Calculated properties

W3Ge2Si4 [Fmm2], (100) surface, 9.2 Å film by SevenNet-0 (machine-learned potential) -> specific surface energy 1.01 J/m2
MoTiSi<sub>4</sub> (110) [F222, no. 22], 6.1 Å thick by PW91 (remark: doubtful: it includes the strain energy of another functional's geometry) -> specific surface energy 2.34 J/m2
IrNiGaBi [Pmn21], (100) surface, 3.9 Å film by LDA (remark: doubtful: it includes the strain energy of another functional's geometry) -> specific surface energy 1.15 J/m2
Hf<sub>2</sub>CN (10-10) [P-3m1, no. 164], 8.2 Å thick by SevenNet-0 (machine-learned potential) -> specific surface energy 2.02 J/m2
half-Heusler BiPtLu (110), 9.4 Å thick by optB88-vdW (remark: doubtful: it includes the strain energy of another functional's geometry) -> specific surface energy 1.12 J/m2
antifluorite Na<sub>2</sub>Te (110), 10.2 Å thick by PBE (remark: doubtful: it includes the strain energy of another functional's geometry) -> specific surface energy 0.27 J/m2
Al<sub>4</sub>CuPt (100) [I422, no. 97], 12.2 Å thick by PBE (remark: doubtful: it includes the strain energy of another functional's geometry) -> specific surface energy 1.51 J/m2
TiFe [Pm-3m], (110) surface, 12.4 Å film by r2SCAN (remark: doubtful) -> specific surface energy 2.98 J/m2
Sn<sub>4</sub>Ni<sub>3</sub> (110) [C2/m, no. 12], 7.8 Å thick by MACE-MPA-0 (machine-learned potential) -> specific surface energy 0.99 J/m2
monoclinic ZrO2 [P21/c], (001) surface, 7.8 Å film by PBEsol -> specific surface energy 1.45 J/m2; vs experiment: ZrO2 (monoclinic, P21/c): mean surface energy = 1.9 J/m² (surface enthalpy, derived from calorimetric data)
B2 YIr [Pm-3m], (110) surface, 9.6 Å film by LDA (remark: doubtful: it includes the strain energy of another functional's geometry) -> specific surface energy 1.91 J/m2
NiCo<sub>2</sub>Si<sub>6</sub> (100) [I4/mmm, no. 139], 3.8 Å thick by PBEsol -> specific surface energy 1.80 J/m2
Zr2AlN [P63/mmc], (10-10) surface, 8.5 Å film by r2SCAN (remark: doubtful: it includes the strain energy of another functional's geometry) -> specific surface energy 2.25 J/m2
Mo<sub>4</sub>W<sub>3</sub> (110) [C2/m, no. 12], 8.6 Å thick by PBEsol -> specific surface energy 3.49 J/m2
FeMn (101) [P4/mmm, no. 123], 9.9 Å thick by WC (remark: doubtful: it includes the strain energy of another functional's geometry) -> specific surface energy 3.04 J/m2
Ti<sub>2</sub>Zr (10-10) [P6/mmm, no. 191], 4.0 Å thick by PBE (remark: doubtful: it includes the strain energy of another functional's geometry) -> specific surface energy 2.01 J/m2